HSE06 + spin-orbit coupling predicts that an In₀.₃₁₂₅Al₀.₆₈₇₅As₀.₃₁₂₅Sb₀.₆₈₇₅/Al₀.₁₂₅Ga₀.₈₇₅As₀.₃₇₅Sb₀.₆₂₅ heterostructure on GaSb(001) has an Ec(Al₀.₁₂₅Ga₀.₈₇₅As₀.₃₇₅Sb₀.₆₂₅) - Ec(In₀.₃₁₂₅Al₀.₆₈₇₅As₀.₃₁₂₅Sb₀.₆₈₇₅) of -0.601 eV, an Ev(In₀.₃₁₂₅Al₀.₆₈₇₅As₀.₃₁₂₅Sb₀.₆₈₇₅) - Ev(Al₀.₁₂₅Ga₀.₈₇₅As₀.₃₇₅Sb₀.₆₂₅) of -0.295 eV, a calculated Eg(In₀.₃₁₂₅Al₀.₆₈₇₅As₀.₃₁₂₅Sb₀.₆₈₇₅) of 1.338 eV and a calculated Eg(Al₀.₁₂₅Ga₀.₈₇₅As₀.₃₇₅Sb₀.₆₂₅) of 0.442 eV. HSE06 + spin-orbit coupling gives a Ga0.25In0.75As/Al0.25In0.75As heterostructure on Al0.25In0.75As(001) an Ec(In₀.₇₅Al₀.₂₅As) - Ec(In₀.₇₅Ga₀.₂₅As) of 0.312 eV, an Ev(In₀.₇₅Ga₀.₂₅As) - Ev(In₀.₇₅Al₀.₂₅As) of 0.123 eV, a calculated Eg(In₀.₇₅Ga₀.₂₅As) of 0.415 eV and a calculated Eg(In₀.₇₅Al₀.₂₅As) of 0.851 eV.